Simulation summary

We ran r²SCAN on CaGeN (space group P4/nmm) and found that its calculated density is 4.42 g/cm^3, its formation energy with respect to competing phases is 31 meV atom⁻¹, its E_coh is 4.36 eV per atom and its DOS at the Fermi level is 0.17 per eV per atom.
We ran PBE on copper cobalt oxide (Cu₃Co₄O₁₂) (space group Im-3) and found that its G is 91 GPa and its elastic modulus (E) is 228 GPa.
When LiRb₃Sb₄O₁₂ (space group R3) is calculated with r²SCAN, the theoretical Eg (direct) is 2.37 eV.
We ran PBE on elpasolite ScNaCs₂Br₆ and found that its average volume per atom is 36 Å3/atom.
When Al₄Mg₃Si₃N₁₀ (space group P1) is calculated with HSE06, the theoretical Eg (direct) is 5.71 eV.
Experimentally, ZnIn2S4 ((III)a layered polytype, R3m) has a density of 4.42 g/cm³. When ZnIn2S4 (space group C2/c) is calculated with PBE, the calculated density is 3.78 g/cm^3, the formation energy with respect to competing phases is 46 meV atom⁻¹ and the E_coh is 3.16 eV per atom.
When Cs₂LaN₃Te₂ (space group P-3m1) is calculated with r²SCAN, the calculated density is 4.06 g/cm^3, the formation energy with respect to competing phases is 79 meV atom⁻¹ and the E_coh is 3.99 eV per atom.
We ran r²SCAN on the Cr-Rh compound CrRh (space group P4/mmm) and found that its calculated density is 9.45 g/cm^3, its formation energy with respect to competing phases is -47 meV atom⁻¹, its E_coh is 4.61 eV per atom and its DOS at the Fermi level is 1.06 per eV per atom.
In experiments on FeB (Pnma), the density is 6.75 g/cm³. We ran PBE on β-iron monoboride (space group Pnma) and found that its calculated density is 6.96 g/cm^3, its formation energy with respect to competing phases is 9 meV atom⁻¹, its E_coh is 5.96 eV per atom and its DOS at the Fermi level is 0.83 per eV per atom.
When lanthanum palladium selenide (La₂PdSe₄) (space group I4/mmm) is calculated with r2SCAN+rVV10, the magnetic moment per atom is 0.0 μ_B/atom.
When silver strontium tin selenide (Ag₂SrSnSe₄) (space group I222) is calculated with HSE06, the theoretical electronic band gap is 0.7 eV.
We ran r²SCAN on rubidium thallium telluride (RbTlTe₂) (space group I-4) and found that its magnetic moment per atom is 0.0 μ_B/atom.
We ran r²SCAN on lithium hexafluoroniobate (LiNbF₆) (space group P4₂/m) and found that its G is 4 GPa and its elastic modulus (E) is 11 GPa.
When lanthanum zinc bromide (La₃ZnBr₃) (space group Pm-3m) is calculated with r²SCAN, the magnetic moment per atom is 0.0 μ_B/atom.
When HfTiO4 (space group Pnc2) is calculated with r²SCAN, the average volume per atom is 11 Å3/atom.
When Nd2Th2Si3S (space group P4/mmm) is calculated with r2SCAN+rVV10, the ΔEf is -1.1 eV per atom.